Calculated properties

We ran r2SCAN+U on hexagonal AgNiO2 (space group P63/mmc, #194) and found that its imaginary part of the interband dielectric function at 3 eV is 1.6 and its imaginary part of the interband dielectric function at 5 eV is 9.0.
When monoclinic RhPt7B3 (space group Cm, #8) is calculated with r²SCAN, the imaginary part of the interband dielectric function at 3 eV is 13 and the imaginary part of the interband dielectric function at 5 eV is 8.4.